DFT results

1. Si-doped antipolar orthorhombic Pbca ZrO₂ with 6.25% of the cation sites occupied by Si, epitaxially strained to the (001) plane of the polar phase at +2% biaxial strain, in its own lowest-energy orientation, single Zr₃₀Si₂O₆₄ SQS: r2SCAN+rVV10 (remark: not checked against measurements) energy relative to the monoclinic film 89.3 meV per formula unit
2. polar o-Hf₀.₅Zr₀.₅O₂ with 6.25% of the cations replaced by Si, epitaxially strained to the (001) plane of the polar phase at +2% biaxial strain, in its own lowest-energy orientation, single Hf₁₅Zr₁₅Si₂O₆₄ SQS: DFT (PBEsol) (remark: not checked against measurements) energy relative to the monoclinic film 66.2 meV per formula unit
3. tetragonal P42/nmc ZrO₂ with Y substituting 6.25% of the cation sites and charge-compensating vacancies on 1.56% of the O sites, epitaxially strained to the (111) plane of the polar phase at +3% biaxial strain, in its own lowest-energy orientation, single Zr₃₀Y₂O₆₃ SQS: HSE06 on r2SCAN+rVV10 geometries (remark: the same calculation in r2SCAN+rVV10 missed its lab check; the tetragonal cell is distorted, and is tetragonal only on average) energy relative to the monoclinic film 21.3 meV per formula unit
4. HfO₂ in the orthorhombic Pbcn structure with 6.25% Al on the cation sublattice and 1.56% charge-compensating vacancies on the O sublattice, epitaxially strained to the (111) plane of the polar phase at +3% biaxial strain, in its own lowest-energy orientation, single Hf₃₀Al₂O₆₃ SQS: DFT (PBEsol) (remark: not checked against measurements) energy relative to the monoclinic film 57.1 meV per formula unit
5. Si-doped antipolar orthorhombic Pbca HfO₂ with 6.25% of the cation sites occupied by Si, epitaxially strained to the (001) plane of the polar phase at +3% biaxial strain, in its own lowest-energy orientation, single Hf₃₀Si₂O₆₄ SQS: DFT (LDA) (remark: not checked against measurements) energy relative to the monoclinic film 120.4 meV per formula unit
6. vacancy-compensated Ga-doped Pca2₁ Hf₀.₅Zr₀.₅O₂, Ga on 6.25% of cation sites and vacancies on 1.56% of O sites, epitaxially strained to the (111) plane of the polar phase at +3% biaxial strain, in its own lowest-energy orientation, single Hf₁₅Zr₁₅Ga₂O₆₃ SQS: r2SCAN+rVV10 (remark: not checked against measurements; the best-oriented polar phase is strongly distorted) energy relative to the monoclinic film 39.9 meV per formula unit